{"formula": "PtPdAs₄", "sg": "P2₁/c, #14", "xc": "r2SCAN", "heat of formation [eV/atom]": -0.48}
{"formula": "Al₂In₂N₃P", "sg": "P3m1, #156", "xc": "r2SCAN-L", "remark": "doubtful: it includes the strain energy of another functional's geometry", "heat of formation [eV/atom]": -0.53}
{"formula": "Sn2Ge3C", "sg": "P3m1", "xc": "optB88-vdW", "remark": "doubtful: it includes the strain energy of another functional's geometry", "heat of formation [eV/atom]": 0.43}
{"formula": "ordered Ga₀.₄Al₀.₆N", "sg": "Imm2, #44", "xc": "MS2", "remark": "doubtful: it includes the strain energy of another functional's geometry", "heat of formation [eV/atom]": -1.05}
{"formula": "Zn₆IrCa₂", "sg": "P3̄m1, #164", "xc": "BLYP", "remark": "doubtful: it includes the strain energy of another functional's geometry", "heat of formation [eV/atom]": -0.41}
{"formula": "Cd₅Mg₂S₅Se₂", "sg": "Cm, #8", "xc": "HSE06", "remark": "doubtful: it includes the strain energy of another functional's geometry", "heat of formation [eV/atom]": -0.96}
{"formula": "LaBa₄O₅", "sg": "I4, #79", "xc": "WC", "remark": "doubtful: it includes the strain energy of another functional's geometry", "heat of formation [eV/atom]": -2.81}
{"formula": "NbTa₅C₃Se₆", "sg": "Cm, #8", "xc": "r2SCAN-L", "remark": "doubtful: it includes the strain energy of another functional's geometry", "heat of formation [eV/atom]": -0.86}